{"compound": "a-In–Ga–Zn–O with cation ratio In:Ga:Zn = 3:1:1", "system": "In atom (with a share of the trapped electrons; neighbours O at 2.10, 2.13, 2.21 and 2.22 Å; nearest metal Zn at 3.00 Å; 1.62 Å from the defect) at an O vacancy (charge 0; the missing O was bonded to 2 In and 2 Zn; nearest metals In at 1.6 Å, In at 1.8 Å, Zn at 2.3 Å, Zn at 2.5 Å and Zn at 3.2 Å)", "method": "r2SCAN", "remark": "such values missed their lab check, which had only other elements; a learned potential made the glass; includes a lasting rearrangement of the glass; the sign means little, as η is near 1", "C_Q (e²qQ/h) of ¹¹⁵In [MHz]": 91, "quadrupole asymmetry parameter η": 0.98}
{"compound": "single indium adatom at a close-packed step of Pt(100)", "method": "RPBE", "remark": "the same calculation in r2SCAN+rVV10 missed its lab check on barriers", "terrace hopping barrier, upper terrace [eV]": 0.433, "step-edge diffusion barrier (hopping along the step's foot) [eV]": 0.326, "barrier for adatom descent by rolling over the step edge, from the upper-edge site [eV]": 0.468, "Ehrlich–Schwoebel barrier for hopping (step-descent saddle energy minus terrace saddle energy) [eV]": 0.114, "Ea for step descent by exchange (initial state at the upper step edge) [eV]": 0.797, "Schwoebel barrier for exchange at the step edge (descent saddle less terrace saddle) [eV]": 0.443}
{"compound": "wurtzite ZnO", "system": "vacant oxygen site paired with a copper atom occupying a zinc lattice site, net spin moment: 1 μB for charge +2, 0 μB for charge +1", "method": "HISS", "remark": "such values missed their lab check", "emission FWHM at 0 K for hole capture in charge state +1 [eV]": 0.47}
{"compound": "zinc blende ZnS", "system": "lead atom occupying a zinc lattice site, net spin moment: 1 μB for charge +1, 0 μB for charge 0", "method": "r2SCAN", "remark": "such values missed their lab check", "lattice relaxation energy in charge state +1, starting from the relaxed structure of charge state 0 [eV]": 0.35, "S (q = +1, from the q = 0 geometry)": 11, "effective harmonic phonon energy of the q = +1 potential energy curve in the +1/0 configuration coordinate diagram [meV]": 29, "lattice relaxation energy in charge state 0, starting from the relaxed structure of charge state +1 [eV]": 0.40, "S (q = 0, from the q = +1 geometry)": 12, "effective harmonic phonon energy of the q = 0 potential energy curve in the +1/0 configuration coordinate diagram [meV]": 30}